Simulation summary

compound & case & functional & remark & result \\
\hline
amorphous SiO2 with 4.1 OH per nm² & reaction O-H* + MoF6 → O-MoF5* + HF at a full inhibitor layer of ethanol (bound by EtOH + OH* → C2H5O* + H2O; 3.4 per nm²), 1.45 nm² cell & rev-vdW-DF2//r2SCAN+rVV10 & not checked against measurements; one patch of a glass that a learned potential made; the slab has a lower form & transition-state energy relative to the separated reactants 1.31 eV; Ea from the adsorbed state 1.61 eV; energy of the adsorbed products relative to the separated reactants 0.32 eV; reaction energy from the separated reactants to the separated products 0.62 eV \\
bare TiN(100) & reaction [CHO2]* + MoO2Cl2 → Cl* + [CHO2]MoO2Cl* at a full inhibitor layer of HCOOH (bound by HCOOH → CHO2* + ½ H2; 5.6 per nm²), 1.78 nm² cell & r2SCAN+rVV10 & not checked against measurements; from a constrained structure, not a true saddle; the constraint may raise the top & transition-state energy relative to the separated reactants 0.20 eV; Ea from the adsorbed state 0.80 eV \\
amorphous Al2O3 film surface with an areal OH density of 7.2/nm² & reaction O-H* + MoCl5 → O-MoCl4* + HCl at a full inhibitor layer of HCOOH (bound by HCOOH + OH* → CHO2* + H2O; 4.5 per nm²), less one molecule per cell,, 1.11 nm² supercell & r2SCAN+rVV10 & not checked against measurements; one patch of a glass that a learned potential made; the slab has a lower form & transition-state energy relative to the separated reactants 0.56 eV; Ea from the adsorbed state 2.07 eV; ΔETS, inhibited minus uninhibited surface, each at its best site 1.88 eV; energy of the adsorbed products relative to the separated reactants -0.87 eV; reaction energy from the separated reactants to the separated products -0.38 eV \\
NH2/NH-terminated amorphous Si3N4 (4.3 NH2/nm², 4.3 NH/nm²) & reaction Mo(CO)6 → MoC6O6(NH2)* (in which the surface's Si-N bond parts, with what it took from the surface in brackets) at a full inhibitor layer of butyltrihydroxysilane (bound by Si(nBu)(OH)3 + NH2* → SiC4H11O3* + NH3; 3.4 per nm²), less one molecule per cell,, 1.16 nm² supercell & rev-vdW-DF2//r2SCAN+rVV10 & not checked against measurements; its edge-sharing tetrahedra may be unusually reactive; one patch of a glass that a learned potential made; the reference layer relaxed to a lower form; the slab has a lower form & transition-state energy relative to the separated reactants 1.41 eV; Ea from the adsorbed state 2.15 eV; ΔETS, inhibited minus uninhibited surface, each at its best site 0.37 eV; energy of the adsorbed products relative to the separated reactants 0.53 eV \\
clean W(110) surface & reaction HfCp2Me2 → Hf(C5H5)2Me* + Me* (HfCp2Me2 = bis(cyclopentadienyl)dimethylhafnium) at a full inhibitor layer of bis(dimethylamino)dimethylsilane (bound by SiMe2(NMe2)2 → SiC4H12N* + C2H6N*; 1.3 per nm²), 1.48 nm² supercell & rev-vdW-DF2//r2SCAN+rVV10 & not checked against measurements; an unconfirmed saddle; the inhibitors move aside, over an unknown barrier & transition-state energy relative to the separated reactants 1.65 eV; Ea from the adsorbed state 2.29 eV; ΔETS, inhibited minus uninhibited surface, each at its best site 3.53 eV \\
bare C54-phase TiSi2(001) & reaction HfCl4 → HfCl3* + Cl* at a full inhibitor layer of aniline (bound by aniline → C6H6N* + H*; 4.5 per nm²), 1.57 nm² supercell & r2SCAN+rVV10 & not checked against measurements; from a constrained structure, not a true saddle; the inhibitors move aside, over an unknown barrier; the slab has a lower form; the top may be a constrained point on the way into the layer & transition-state energy relative to the separated reactants 2.18 eV; ΔETS, inhibited minus uninhibited surface, each at its best site 5.58 eV \\
clean Ru(0001) surface & reaction Hf(MeCp)2Me(OMe) → C14H19HfO* + H* (by C-H scission; Hf(MeCp)2Me(OMe) = methoxo(methyl)bis(methylcyclopentadienyl)hafnium) at a full inhibitor layer of acetic acid (bound by AcOH → C2H3O2* + ½ H2; 7.6 per nm²), 1.57 nm² supercell & optB88-vdW//r2SCAN+rVV10 & not checked against measurements; from a constrained structure, not a true saddle; the inhibitors move aside, over an unknown barrier & transition-state energy relative to the separated reactants 3.76 eV; Ea from the adsorbed state 4.56 eV; ΔETS, inhibited minus uninhibited surface, each at its best site 5.34 eV \\
bare Cu(111) & reaction Hf(NMe2)4 → C8H23HfN4* + H* (by C-H scission; Hf(NMe2)4 = tetrakis(dimethylamido)hafnium) at a full inhibitor layer of HCOOH (bound by HCOOH → CHO2* + ½ H2; 6.7 per nm²), less one molecule per cell,, 1.48 nm² cell & optB88-vdW//r2SCAN+rVV10 & not checked against measurements; an unconfirmed saddle; the inhibitors move aside, over an unknown barrier & transition-state energy relative to the separated reactants -1.38 eV; Ea from the adsorbed state 0.40 eV \\